We ran ωB97M-V//r2SCAN+rVV10 on the reaction [C6H5N]H* + HfCl4 → [C6H5N]HfCl3* + HCl at a full inhibitor layer of aniline (bound by aniline + NH2* → C6H6N* + NH3; 3.8 per nm²), less one molecule per cell, on aminated monoclinic HfO₂(001) surface with 3.8 NH₂ and 3.8 OH groups per nm² (all in bridging sites) (A = 1.06 nm² per cell) (remark: not checked against measurements; from a constrained structure, not a true saddle; the slab has a lower form; the true top may be higher) and found that its transition-state energy relative to the separated reactants is -0.78 eV and its energy barrier with respect to the adsorbed state is 1.59 eV. When the reaction Ta(NtBu)(NMe2)3 → Ta(NtBu)(NMe2)2* + NMe2* (Ta(NtBu)(NMe2)3 = (tert-butylimido)tris(dimethylamido)tantalum) at a full inhibitor layer of butanethiol (bound by BuSH → C4H9S* + ½ H2; 5.9 per nm²), less one molecule per cell, on clean Mo(110) surface (A = 1.54 nm² per cell) is calculated with r2SCAN+rVV10 (remark: not checked against measurements; from a constrained structure, not a true saddle; the inhibitors move aside, over an unknown barrier), the transition-state energy relative to the separated reactants is 5.46 eV and the shift of the transition-state energy by the inhibitor, inhibited less uninhibited surface, each at its best site is 9.34 eV. When the reaction Ta(NtBu)(NMe2)3 → Ta(NtBu)(NMe2)2* + NMe2* (Ta(NtBu)(NMe2)3 = (tert-butylimido)tris(dimethylamido)tantalum) at a full inhibitor layer of butanethiol (bound by BuSH → C4H9S* + ½ H2; 6.1 per nm²), less one molecule per cell, on clean W(110) surface (A = 1.48 nm² per cell) is calculated with optB88-vdW//r2SCAN+rVV10 (remark: not checked against measurements; from a constrained structure, not a true saddle; the reference layer relaxed to a lower form), the transition-state energy relative to the separated reactants is 5.13 eV, the energy barrier with respect to the adsorbed state is 6.10 eV and the shift of the transition-state energy by the inhibitor, inhibited less uninhibited surface, each at its best site is 8.85 eV. When the reaction [C4H12NSi]* + Mo(MeCp)(CO)2(NO) → [C4H12NSi]Mo(MeCp)(CO)(NO)* + CO (Mo(MeCp)(CO)2(NO) = dicarbonyl(methylcyclopentadienyl)(nitrosyl)molybdenum) at a full inhibitor layer of bis(dimethylamino)dimethylsilane (bound by SiMe2(NMe2)2 + H* → SiC4H12N* + C2H7N; 2.1 per nm²), less one molecule per cell, on a-SiO₂ with a surface OH coverage of 4.1 per nm² (A = 1.45 nm² per cell) is calculated with ωB97M-V//r2SCAN+rVV10 (remark: not checked against measurements; an unconfirmed saddle; one patch of a glass that a learned potential made; the reference layer relaxed to a lower form; the slab has a lower form), the transition-state energy relative to the separated reactants is 1.30 eV and the energy barrier with respect to the adsorbed state is 2.18 eV. When the reaction Si3H8 → SiH(SiH3)2* + H* (with one of the surface's OH pulled off it and onto the Si in the product's settled form, so that the unit has no bond to the surface) on a-Al₂O₃ with a surface OH coverage of 7.2 per nm² (A = 1.11 nm² per cell) is calculated with r2SCAN+rVV10 (remark: this method missed its lab check on barriers; a higher saddle may lie on the way; one patch of a glass that a learned potential made; the slab has a lower form), the transition-state energy relative to the separated reactants is 0.66 eV. We ran rev-vdW-DF2//r2SCAN+rVV10 on the reaction HfCpCl3 → C5H4Cl3Hf* + H* (by C-H scission, on the surface's metal atoms; HfCpCl3 = trichloro(cyclopentadienyl)hafnium) on bare cubic-phase TaN(100) with a distortion (A = 1.54 nm² per cell) (remark: r2SCAN+rVV10 missed its lab check on barriers; a structure isn't fully relaxed; its electronic state is in doubt; the ideal slab's distortion is peculiar to this cell) and found that its transition-state energy relative to the separated reactants is -2.01 eV. When the reaction [C6H5N]H* + Hf(NMe2)4 → [C6H5N]Hf(NMe2)3* + HNMe2 (Hf(NMe2)4 = tetrakis(dimethylamido)hafnium) at a full inhibitor layer of aniline (bound by aniline → C6H6N* + H*; 2.7 per nm²), less one molecule per cell, on bare NiSi(010), in the setting Pnma, whose b is the shortest axis (1.13 nm² cell) is calculated with rev-vdW-DF2//r2SCAN+rVV10 (remark: not checked against measurements; the slab has a lower form), the transition-state energy relative to the separated reactants is -0.43 eV, the energy barrier with respect to the adsorbed state is 0.57 eV, the reaction energy from the separated reactants to the adsorbed products is -1.20 eV and the reaction energy to the fully separated products, referenced to the separated reactants is -1.39 eV. When the reaction [C6H6N]* + Ru(cymene)(chd) → [C6H6N]Ru(cymene)* + chd (Ru(cymene)(chd) = (1,3-cyclohexadiene)(p-cymene)ruthenium) at a full inhibitor layer of aniline (bound by aniline → C6H6N* + ½ H2; 4.5 per nm²), less one molecule per cell, on bare TiN(100) (1.78 nm² cell) is calculated with rev-vdW-DF2//r2SCAN+rVV10 (remark: not checked against measurements; a spectator ligand has slipped on or left its metal; an unconfirmed saddle), the transition-state energy relative to the separated reactants is 1.98 eV. We ran rev-vdW-DF2//r2SCAN+rVV10 on the reaction Ru(acac)2(CO)2 → Ru(acac)2(CO)* + CO* (Ru(acac)2(CO)2 = bis(acetylacetonato)dicarbonylruthenium) at a full inhibitor layer of acetylacetone (enol) (bound by Hacac → C5H7O2* + ½ H2; 2.5 per nm²), less one molecule per cell, on clean Ru(0001) surface (A = 1.57 nm² per cell) (remark: not checked against measurements) and found that its transition-state energy relative to the separated reactants is -0.92 eV, its energy barrier with respect to the adsorbed state is 0.38 eV, its shift of the transition-state energy by the inhibitor, inhibited less uninhibited surface, each at its best site is 2.08 eV and its reaction energy from the separated reactants to the adsorbed products is -1.05 eV. When the reaction [C4H10O3P]* + Ru(tmm)(CO)3 → [C4H10O3P]Ru(tmm)(CO)2* + CO (Ru(tmm)(CO)3 = tricarbonyl(trimethylenemethane)ruthenium) at a full inhibitor layer of butylphosphonic acid (bound by BuPO3H2 + OH* → PC4H10O3* + H2O; 4.7 per nm²) on amorphous Ta2O5 with 4.7 OH per nm² (1.27 nm² cell) is calculated with optB88-vdW//r2SCAN+rVV10 (remark: not checked against measurements; a higher saddle may lie on the way; from a constrained structure, not a true saddle; one patch of a glass that a learned potential made; the slab has a lower form), the transition-state energy relative to the separated reactants is 2.04 eV and the energy barrier with respect to the adsorbed state is 2.76 eV. We ran r2SCAN+rVV10 on the reaction C4H7O2* + H2O → nPrCOOH + OH* at a full inhibitor layer of butanoic acid (bound by nPrCOOH → C4H7O2* + ½ H2; 6.1 per nm²) on clean Cu(111) surface (A = 1.48 nm² per cell) (remark: this method missed its lab check on layers' densities and losses; a higher saddle may lie on the way; a lower path may exist) and found that its transition-state energy relative to the separated reactants is 0.46 eV. When the reaction Ru(EtCp)* + H2 → RuH* + EtCpH on β-Si3N4(0001) with 6.0 OH and 6.0 NH per nm², carrying the product of O-H* + Ru(EtCp)(dmpd) → O-Ru(EtCp)* + Hdmpd (A = 1.50 nm² per cell) is calculated with optB88-vdW//r2SCAN+rVV10 (remark: not checked against measurements; a lower path may exist; the reference surface relaxed to a lower form; the slab has a lower form), the transition-state energy relative to the separated reactants is 0.91 eV. When the reaction Ge-H* + MoF6 → Ge-F* + MoHF5 on hydrogen-passivated Si₀.₅Ge₀.₅(100)-(2×1) surface with a single H on every dimer atom (A = 1.22 nm² per cell) is calculated with optB88-vdW//r2SCAN+rVV10 (remark: r2SCAN+rVV10 missed its lab check on barriers; a higher saddle may lie on the way; one random arrangement of the alloy; the path was followed in a higher electronic state), the transition-state energy relative to the separated reactants is 0.26 eV. When the reaction Mo(NtBu)2(NMe2)2 → C12H29MoN4* + H* (by C-H scission; Mo(NtBu)2(NMe2)2 = bis(tert-butylimido)bis(dimethylamido)molybdenum) on amorphous-like RuO₂ layer on Ru(0001) with 3.8 surface OH per nm² (modelling Ru's native oxide) (A = 1.57 nm² per cell) is calculated with optB88-vdW//r2SCAN+rVV10 (remark: r2SCAN+rVV10 missed its lab check on barriers; its electronic state is in doubt; one patch of a glass that a learned potential made), the transition-state energy relative to the separated reactants is -2.04 eV. We ran r2SCAN+rVV10 on the reaction C2H5O* + H2O → EtOH + OH* at a full inhibitor layer of ethanol (bound by EtOH → C2H5O* + ½ H2; 5.4 per nm²) on bare Co(0001) (1.47 nm² cell) (remark: this method missed its lab check on layers' densities and losses; the top comes before the co-reactant splits) and found that its transition-state energy relative to the separated reactants is 0.21 eV. When the reaction MoCl5 → MoCl4* + Cl* at a full inhibitor layer of (dimethylamino)trimethylsilane (bound by SiMe3(NMe2) + H* → SiC3H9* + C2H7N; 2.7 per nm²), less one molecule per cell, on amorphous MoO3 with 4.1 OH per nm² (a model of molybdenum's native oxide) (1.46 nm² cell) is calculated with rev-vdW-DF2//r2SCAN+rVV10 (remark: not checked against measurements; a structure isn't fully relaxed; a surface atom is drawn up, over an unknown barrier; from a constrained structure, not a true saddle; one patch of a glass that a learned potential made), the transition-state energy relative to the separated reactants is 0.09 eV, the energy barrier with respect to the adsorbed state is 1.12 eV and the shift of the transition-state energy by the inhibitor, inhibited less uninhibited surface, each at its best site is 0.84 eV.